First-principles data

Sr₂HgPBi (space group #2) / r2SCAN+D3(BJ) / computed gap between filled and empty levels: 0.035 eV